DFT results

gas-phase dissociative electron attachment e⁻ + BH(NMe2)2 → B(NMe2)2 + H⁻ by CCSD(T)//ωB97X-D3(BJ) (remark: not checked against measurements) => thermochemical threshold energy at 0 K 3.78 eV
α-quartz silica, interstitial F atom adjacent to a B dopant on a Si site, energetically preferred configuration in each charge state by HSE06 hybrid DFT (remark: the supercell may bias an open shell's anisotropy; not checked against measurements) => change in formation energy at a hydrostatic volume change of -1.5% (charge -1, Fermi level at the valence band top) 18 meV, change in formation energy at a hydrostatic volume change of +1.5% (charge -1, Fermi level at the valence band top) -19 meV, change in formation energy at -2% biaxial strain in the (001) plane (charge -1, Fermi level at the valence band top) 31 meV, change in formation energy at +2% biaxial strain in the (001) plane (charge -1, Fermi level at the valence band top) -54 meV, change in formation energy at -1% strain under uniaxial stress along [100] in the most favourable orientation (charge -1, Fermi level at the valence band top) 0 meV, change in formation energy at +1% strain under uniaxial stress along [100] in the most favourable orientation (charge -1, Fermi level at the valence band top) -33 meV
indium gallium oxide (amorphous, 2 In per 1 Ga), O atom (bonded to 2 In and 1 Ga; 3.78 Å from the defect) at an O vacancy (charge 0; the missing O was bonded to 2 In and 1 Ga; nearest metals In at 1.5 Å, In at 1.8 Å, Ga at 1.9 Å, Ga at 3.5 Å and In at 3.6 Å) by LAK on r2SCAN geometries (remark: such values missed their lab check; a learned potential made the glass) => quadrupole coupling C_Q of ¹⁷O 5.26 MHz
low-density a-InGaZnO4 (ρ = 5.53 g/cm³), In atom (bonded to 6 O; 3.59 Å from the defect) at an O vacancy holding one H (charge -1; as H on metal; the missing O was bonded to 3 In and 1 Ga; nearest metals Zn at 1.4 Å, In at 1.8 Å, In at 2.3 Å, Ga at 3.0 Å and Ga at 3.5 Å) by r2SCAN meta-GGA (remark: such values missed their lab check, which had only other elements; a learned potential made the glass; metals trap two of the electrons, and in HSE06 such forms are almost never as stable as charge +1; includes a lasting rearrangement of the glass) => quadrupole coupling C_Q of ¹¹⁵In -123 MHz, field-gradient asymmetry η 0.26
H-covered In0.5Ga0.5P(001)-2×2, band of the rock of PH2 bonded to P (one mode per cell) at the reacting site after the step PH3(g) + H* → PH2* + H2(g) (at a surface P atom; with one H on each dimer), 1.3 nm² cell by rev-vdW-DF2 (remark: not checked against measurements; the product may have lower forms) => infrared intensity (per cell, field normal to the surface) 0.0 km/mol
amorphous phase of In-Ga-Zn-O with 1:4:1 cation stoichiometry, Ga atom (bonded to 6 O; to 5 O without the defect; 3.71 Å from the defect) at an O vacancy (charge +2; the missing O was bonded to 1 In and 2 Ga; nearest metals Ga at 2.1 Å, Ga at 2.3 Å, Ga at 2.5 Å, In at 2.9 Å and Ga at 2.9 Å) by HSE06 on r2SCAN geometries (remark: such values missed their lab check; a learned potential made the glass) => quadrupole coupling C_Q of ⁷¹Ga -20.8 MHz
free pair of neutral helium atoms, lowest-energy spin-unrestricted solution found by scalar-relativistic r2SCAN => expectation value of S² (2 Å apart) 0.00, expectation value of S² (2.2 Å apart) 0.00
substitutional S atom in the top layer of Rh(100), S does not stay on-site when relaxed by rev-vdW-DF2 (remark: this method missed its lab check on pure metals) => substitution energy (S taken from gaseous H2S minus H2, Rh returned to solid Rh) -1.91 eV, segregation energy (from the like site 3.7 Å deep, negative if this site is favored) -3.00 eV